DFT results

## GePTe3 (space group P2_1/m, No. 11)
r2SCAN+rVV10 results
density: 6.021 g/cm³
mean distance to the nearest neighbour: 2.723 Å
lattice constant a: 6.741 Å
lattice constant b: 3.974 Å
lattice constant c: 10.01 Å
β of the conventional cell: 90.16 °

## Cu2In2SiS6 (space group Cc, No. 9), neutral Cu monovacancy (site 1 of 2), vs. pure elements, 44 atoms/cell
r²SCAN results
formation energy: 0.75 eV

## In2NP (space group P3m1, No. 156), neutral N monovacancy (site 3 of 3), vs. pure elements, 36 atoms/cell
r2SCAN+D3(BJ) results
formation energy: 0.82 eV

## ZrTaC2 (010) (space group C2/m, No. 12), slab thickness = 4.8 Å
GGA-PBEsol results
work function: 3.77 eV

## MgRh2Si (space group Fm-3m), (110) surface, 6.3 Å film
GGA-PBEsol results
work function: 4.31 eV

## Ta2V3Mo (space group R-3m, No. 166), neutral N interstitial defect, 24-site supercell
GGA-PBEsol results
density of states within about 0.4 eV of the Fermi level: 0.625 states/eV per atom

## ZrPtGa2 (001) (space group Pnma, No. 62), slab thickness = 9.8 Å
r²SCAN results
mean distance to the nearest neighbour: 2.603 Å
distance between the film's outermost nuclei: 8.645 Å
shortest distance between two atoms: 2.510 Å

## aluminum arsenate (100) (space group P2_1, No. 4), slab thickness = 8.9 Å
HISS results
remark: doubtful: a missing or small moment may come from starting with too little spin, or none
computed band gap: 0.19 eV

## MgHfO3 (space group R-3), (10-11) surface, 4.4 Å film
HSE results
computed band gap: 5.29 eV

## Y4Rh3Au (space group P4/mmm, No. 123), neutral Au-on-Rh antisite (site 1 of 2), 32-site supercell
HSE results
density of states within about 0.4 eV of the Fermi level: 0.454 states/eV per atom

## ZrPdSb (001) (space group Pnma, No. 62), slab thickness = 11.9 Å
r²SCAN results
surface energy: 1.50 J/m²

## VMoNi8 (space group P4/m, No. 83)
HSE results
density of states within about 0.4 eV of the Fermi level: 0.615 states/eV per atom
shear modulus (Hill average): 88.76 GPa
Young's modulus (Hill average): 236.8 GPa
highest zone-centre vibration of the computed cell: 272.2 cm⁻¹
energy of mixing from MoNi4 and VNi4 in the I4/m structure: -0.009 meV/atom
Poisson's ratio (Hill average): 0.334

## Ca2MgInO (space group P4/mmm)
mBEEF results
density of states within about 0.4 eV of the Fermi level: 0.305 states/eV per atom

## clinopyroxene magnesium metagermanate (space group C2/c, No. 15), Si incorporated on the Ge sublattice, site fraction 1/8
optB86b-vdW results
remark: doubtful: it includes the strain energy of another functional's geometry
substitution energy: -3.51 eV

## ordered SnS0.2Te0.8 (space group C2/m, No. 12), neutral Sn monovacancy (site 2 of 3), 30-site supercell
HSE results
computed widest gap near the Fermi level: 0.293 eV
computed gap between filled and empty levels: 0.000 eV

## CoPt2 (space group I4/mmm, No. 139)
HSE results
remark: doubtful: it includes the strain energy of another functional's geometry
formation energy: -0.42 eV per atom